[r2SCAN+SOC] Lu₂AsTe [P6̄m2, No. 187]: density of states within about 0.4 eV of the Fermi level = 0.384 states/eV per atom
[SCAN+rVV10] PdCo₅Ge₃ [Amm2, No. 38]: density of states within about 0.2 eV of the Fermi level = 0.339 states/eV per atom, spin polarisation near the Fermi level = -28.16 %, largest spin moment on one atom = 1.348 μB
[DFT-PBEsol] ordered Ga₀.₂In₀.₈As₀.₂Sb₀.₈ [R3m, No. 160], uniaxial strain ∥ [0001]: +0.5%: calculated band gap = 0.00 eV
[SOGGA11] TaZr₂Hf₃N₆ [P3m1, No. 156]: volume = 11.5 Å³/atom